## ordered Hf0.5Ti0.5O2 (#119), (100) surface, 7.8 Å film
r2SCAN meta-GGA results
IP: 7.1 eV

## ordered W0.5Mo0.5Te2, two-dimensional structure
DFT (PBEsol) results
formation energy: -0.2 eV/atom

## zirconium tantalum silicide ZrTaSi2 (#166)
DFT (PBEsol) results
density of states N(E) averaged over approximately EF ± 0.4 eV: 0.507 states/eV per atom

## molybdenum chromium nitride Mo3CrN4 (#164), (10-10) surface, 12.2 Å film
r2SCAN meta-GGA results
remark: doubtful
density of states N(E) averaged over approximately EF ± 0.2 eV: 0.552 states/eV per atom